Calculated properties

r2SCAN on HSE06 geometries predicts that a pair made of a titanium-for-silicon substitution and a vacant silicon site in 4H-SiC (4H polytype, charge -3, spin 1/2, on the hexagonal site of Si and the quasi-cubic site of Si, about C1 symmetry, nucleus: C with 3 Si at 1.83 Å, with the most spin) (remark: in a test radical the isotropic part was over 25% off the all-electron value) has a ¹³C isotropic hyperfine parameter a_iso of 168 MHz and a dipolar ¹³C hyperfine coupling constant T (A∥ = a_iso + 2T) of 60.7 MHz.